DFT results

Formula & Space group & Theory & Remark & E$_{f}$ [eV per atom] \\
\hline
Pd$_{5}$SnY & P4/mmm, no. 123 & rMS-RPBEl & doubtful: it includes the strain energy of another functional's geometry & -0.71 \\
CoNb$_{2}$Ru$_{5}$Ta$_{2}$ & Cm, no. 8 & GAM & doubtful: it includes the strain energy of another functional's geometry & -0.20 \\
AgPdZr$_{4}$ & P4/mmm, no. 123 & vdW-DF & doubtful: it includes the strain energy of another functional's geometry & -0.30 \\
InGa3AsBiSb2 & Fmm2 & PET-OMAD-S (machine-learned potential) & - & -0.08 \\
CsCuNpS$_{3}$ & Cmcm, no. 63 & DFT-PBEsol & - & -1.16 \\
HfS$_{6}$SnTi & Cm, no. 8 & TM & doubtful: it includes the strain energy of another functional's geometry & -1.18 \\
CoFe$_{3}$La$_{4}$N$_{4}$Sn$_{4}$ & I$\bar{4}$2m, no. 121 & MACE-MPA-0 (machine-learned potential) & - & -0.49 \\
Cl$_{2}$F$_{4}$LuY & I4/mmm, no. 139 & DFT-r2SCAN & - & -3.77 \\
NbRh & Pmma, no. 51 & DFT-r2SCAN & - & -0.45 \\
ZrRhAl5 & P4/mmm & r2SCAN+SOC & - & -0.69 \\
AlHfNbO$_{6}$ & P4$_{2}$nm, no. 102 & MACE-MPA-0 (machine-learned potential) & - & -3.15 \\
CaPb2SnTe2S2 & P2/m & MACE-MPA-0 (machine-learned potential) & doubtful: the cell's symmetry or starting geometry may have kept it from a lower structure & -0.73 \\
IO$_{3}$Rb & Pmn2$_{1}$, no. 31 & MS1 & doubtful: it includes the strain energy of another functional's geometry & -1.06 \\
PPt$_{3}$Y & I4mm, no. 107 & PET-OMAD-S (machine-learned potential) & - & -1.01 \\
Sr4CdCuP2As2 & Cm & DFT-r2SCAN & - & -1.04 \\
AlNi$_{3}$Pd$_{3}$Pt & C2/c, no. 15 & DFT-r2SCAN & - & -0.26 \\
Cu$_{5}$Pd$_{2}$Rh & I4/mmm, no. 139 & DFT-r2SCAN & - & -0.03 \\
Ga$_{2}$GeIn$_{2}$Lu$_{3}$Ni & Amm2, no. 38 & DFT-r2SCAN & - & -0.60 \\
Co$_{4}$Mg$_{6}$Sc$_{3}$Y & Cm, no. 8 & SevenNet-l3i5 (machine-learned potential) & doubtful: it relaxed to a cell whose proportions differ from the given one's by over 8% & -0.16 \\
KCaClBr2 & Cmcm & DFT-r2SCAN & - & -2.41 \\
AsSb$_{4}$Y$_{5}$ & I4/mmm, no. 139 & DFT-PBEsol & - & -1.26 \\
Al$_{2}$CuNi & Fm$\bar{3}$m, no. 225 & vdW-DF2 & doubtful: it includes the strain energy of another functional's geometry & -0.37 \\
Au$_{2}$Si$_{2}$Tb & I4/mmm, no. 139 & DFT-r2SCAN & doubtful: it includes the strain energy of another functional's geometry & -0.60 \\
La$_{8}$P$_{4}$SSe$_{2}$ & C2/m, no. 12 & PET-OMat-S (machine-learned potential) & - & -1.70 \\